1. reaction SiN(C(CH3)(NCH3))(CH3)* → Me-amd* + Si* on Ru/Si-terminated CsCl-type RuSi(110), Me-amd: N,N'-dimethylacetamidinate: harmonic transition-state theory on RPBE//rev-vdW-DF2 (remark: the barrier may be far too high, as the path may not begin at the reactant's lowest pose) log10 of the forward rate constant in s⁻¹ (200 °C) 6.2, log10 of the forward rate constant in s⁻¹ (300 °C) 7.3, log10 of the forward rate constant in s⁻¹ (400 °C) 8.1, log10 of the backward rate constant in s⁻¹ (300 °C, per site at unit coverages) 10.0